Crystal, Case, Method, Remark, Initial-state chemical shift of the O 1s binding energy from its mean in the defect-free film [eV], "Initial-state contribution to the O 1s binding energy shift, referenced to the same atom with no defect present [eV]"
"InGaZnO4 (amorphous, low density, 4.75 g/cm³)", "O atom (bonded to 2 Ga and 1 Zn; 2.89 Å from the defect) at an O vacancy holding one H (charge +1; as H on metal; the missing O was bonded to 2 In and 1 Ga; nearest metals Ga at 1.7 Å, In at 2.1 Å, Zn at 3.3 Å, In at 3.4 Å and In at 3.6 Å)", r²SCAN, "not checked against measurements; a learned potential made the glass; includes a lasting rearrangement of the glass; without the cell's charged background, about 0.2 eV higher per unit of positive charge; with the core hole its sign may differ", 0.29, 0.20